First-principles data

Q: What does r²SCAN give for a (1-10)-oriented Zr5CrBa24O36 surface [P-1, #2]?
A: The ionisation energy is 2.5 eV.

Task: estimate the r2SCAN+rVV10, against HSE06's band edges result for a manganese substitutional on silicon in Ag2SiSe3 [Cmc21, #36].
Answer: acceptor charge transition level referenced to the VBM 0.52 eV and energy separation between the deepest defect level and the nearest band edge 0.52 eV